Calculated properties

r²SCAN ΔSCF on r²SCAN+rVV10 geometries run on α-cristobalite SiO2(101) surface with 4.9 F atoms per nm², surface Si atom (bonded to F and 3 O; 1.4 Å below the surface's top heavy atom; one of 4 alike) (remark: its lab check passed, but had no case like this) finished: Si 2p3/2 binding energy (referenced to the vacuum level, calibrated to one measured line) = 110.02 eV, XPS chemical shift of Si 2p3/2 from the substrate component = 0.24 eV, ΔBE_initial(Si 2p3/2) vs. substrate peak = -0.02 eV, final-state component of the Si 2p3/2 CLS (referenced to the substrate line) = 0.26 eV
HISS run on N dangling bond (backed by three Ga) with added H near the interface of Al2SiO5 on GaN(0001), 1.2 Å into the GaN from interface 2, the N face, (000-1), of GaN against Al2SiO5 (remark: one site in one model; a lower structure may be missing; not checked against measurements) finished: E_bind of H (isolated-atom reference, positive = stable against loss of the atom), same charge +1 with and without the atom = 4.88 eV, E_bind of H (isolated-atom reference, positive = stable against loss of the atom), same charge 0 with and without the atom = 4.89 eV, binding energy of H in the p-type limit (E_F at the GaN VBM, free-atom reference, positive if bound) = 5.24 eV, energy cost of removing the bound H as a free atom with E_F at mid-gap of GaN = 4.89 eV, binding energy relative to an isolated H atom with the Fermi level at the conduction band minimum of GaN (positive = bound) = 2.92 eV
DFT-r2SCAN run on amorphous ternary oxide containing indium and gallium in a mole ratio of 3 to 1, O atom (bonded to 4 In; to 3 In without the defect; 2.58 Å from the defect) at interstitial H (charge -1; as a hydroxyl; nearest metals In at 2.5 Å, In at 2.5 Å, In at 2.8 Å, In at 3.0 Å and In at 3.1 Å) (remark: not checked against measurements; a learned potential made the glass; it may ionize in a larger cell; metals trap two of the electrons, and in HSE06 such forms are almost never as stable as charge +1; includes a lasting rearrangement of the glass; without the cell's charged background, about 0.2 eV higher per unit of positive charge; with the core hole its sign may differ) finished: initial-state contribution to the O 1s binding energy shift from the average over O atoms in the defect-free film = -0.28 eV, initial-state O 1s core-level binding energy shift relative to the same atom in the defect-free structure = 0.11 eV
transition-state theory on HSE06-D3(BJ)//r²SCAN+rVV10 run on amorphous Al2O3 with 7.2 OH per nm², reaction O-H* + Mo(NtBu)2(NMe2)2 → O-Mo(NtBu)2(NMe2)* + HNMe2 (Mo(NtBu)2(NMe2)2 = bis(tert-butylimido)bis(dimethylamido)molybdenum) at a full inhibitor layer of acetylacetone (enol) (bound by Hacac + OH* → C5H7O2* + H2O; 3.6 per nm²), 1.11 nm² cell, gas at 10 Pa (remark: not checked against measurements; a surface atom is drawn up, over an unknown barrier; an unconfirmed saddle; one patch of a glass that a learned potential made; the slab has a lower form; with estimated vibrations) finished: log k_b (base 10, backward reaction, s⁻¹) at 250 °C = 9.4, decadic logarithm of the reaction probability per incident molecule at 250 °C = -20.0
rev-vdW-DF2 run on substitutional W at the Ru site 2.1 Å below the Al/Ru-terminated RuAl(110) surface (remark: this method missed its lab check on pure metals) finished: substitution energy of W for Ru relative to bulk W and bulk Ru = 0.33 eV, energy of the impurity at this site relative to the same kind of site 4.2 Å deep (negative means more stable here) = -0.96 eV
B2GP-PLYP-D3(BJ)//ωB97X-D3(BJ) run on the gas-phase dissociation iPrNH2 → NHiPr + H, parent molecule: isopropylamine (remark: not checked against measurements) finished: 0 K bond dissociation energy = 4.16 eV
optB88-vdW//r²SCAN+rVV10 run on Mo(110) (clean surface), reaction [C4H7O]* + Mo(PhEt)2 → [C4H7O]Mo(PhEt)* + PhEt (Mo(PhEt)2 = bis(ethylbenzene)molybdenum) at a full inhibitor layer of butanal (bound by butanal → C4H7O* + ½ H2; 5.9 per nm²), less one molecule per cell,, 1.54 nm² cell (remark: not checked against measurements; from a constrained structure, not a true saddle; the true top may be higher) finished: transition-state level, with the zero of energy at the separated reactants = 2.24 eV, reaction barrier from the adsorbed state = 3.12 eV
r²SCAN ΔSCF on r²SCAN+rVV10 geometries run on bare Ru(0001) slab, W atom (in Cl3OW; bonded to O and 3 Cl, and to 2 Ru of the surface) of reacted WOCl4 (split into Cl3OW (on Ru) and Cl (on Ru)), coverage 0.99 per nm² (remark: not checked against measurements; other products may be lower; less sure for a transition metal in a compound) finished: W 4f7/2 core-level shift relative to W bonded to O and 4 Cl in gas-phase WOCl4, with the work function of the adsorbate-free surface added = -5.13 eV, initial-state part of the W 4f7/2 shift (relative to W bonded to O and 4 Cl in gaseous WOCl4, after adding the adsorbate-free surface's work function) = -1.90 eV, final-state (screening) part of the W 4f7/2 shift (relative to W bonded to O and 4 Cl in gaseous WOCl4, after adding the adsorbate-free surface's work function) = -3.23 eV
RPBE//r²SCAN+rVV10 run on Si(001)-(2×1):H surface, apart from the reacting sites, reaction SnH3* → SnH* + H2(g) (elimination from an adsorbed fragment; the group's H leaves with one of its own H atoms) at the two atoms of one dimer (Si-SnH3 and Si-H), 2.36 nm² cell (remark: not checked against measurements; a higher saddle may lie on the way; a lower path may exist; the surface rearranged as it relaxed) finished: activation barrier = 1.22 eV, energy barrier of the reverse surface reaction, from adsorbed products = 0.79 eV
r²SCAN-D4//ωB97X-D3(BJ) run on gaseous NbCl2, name: niobium dichloride (remark: not checked against measurements) finished: VIE = 8.46 eV, adiabatic ionization potential = 8.00 eV, vertical EA = 0.89 eV
PBE0-D3(BJ)//ωB97X-D3(BJ) run on gas-phase dissociative ionization e⁻ + GeCl2(py) → GeCl2⁺ + pyridine + 2 e⁻, py: pyridine (remark: not checked against measurements) finished: thermodynamic threshold energy at 0 K = 11.04 eV
r²SCAN-D4//ωB97X-D3(BJ) run on gas-phase dissociative attachment (e + V(NH2)3 → NH2 + V(NH2)2⁻) (remark: not checked against measurements; a ground state's spin is unsure) finished: thermodynamic threshold energy at 0 K = 3.12 eV